Simulation summary

According to r2SCAN+rVV10, a C atom (bonded to 3 H and C; one of 2 alike) of intact adsorbed SiMe3(NEt2) on bare W(110) (coverage 0.88 per nm²) has a r(C-H) of 1.09 Å, a d_C-C of 1.52 Å and a z − z(top heavy atom of the adsorbate-free surface) of 4.1 Å. At the r2SCAN-D4//ωB97X-D3(BJ) level, an intermediate of the gas-phase ligand exchange Ir(hfac)(CO)2 + AlCl3 → IrCl(CO)2 + Al(hfac)Cl2 (singlet, with both the old and the new bonds; hfac: hexafluoroacetylacetonate) (remark: not checked against measurements) shows a H − H(separated reactants) at 298 K of -91.1 kJ/mol. At the LDA + Kubo-Greenwood on PBEsol geometries level, antisite disorder in ScSi (space group Cmcm) (long-range order parameter 0.75, where 1 is ordered and 0 random, atoms at rest, averaged over directions) (remark: not checked against measurements; the lattice partly rebuilt itself on relaxing; a cell changed shape, which a film might not allow; not fully relaxed) shows an electrical resistivity in the T → 0 limit of 194 μΩ-cm. According to r2SCAN, an O atom (bonded to 2 Ga and 1 Zn; to 1 In, 2 Ga and 1 Zn without the defect; 2.53 Å from the defect) at an O vacancy (charge +2; the missing O was bonded to 1 Ga and 2 Zn; nearest metals Zn at 2.1 Å, Ga at 2.1 Å, Zn at 2.9 Å, In at 2.9 Å and Ga at 3.1 Å) in amorphous InGaZnO4 generated with a cooling rate of 3 K/ps (remark: not checked against measurements; a learned potential made the glass; includes a lasting rearrangement of the glass; without the cell's charged background, about 0.2 eV higher per unit of positive charge; with the core hole its sign may differ) has an initial-state oxygen 1s core-electron binding energy minus its mean value in the film without defects of 0.20 eV and an initial-state O 1s core-level shift (CLS) from the same atom's binding energy in the pristine structure of 0.18 eV.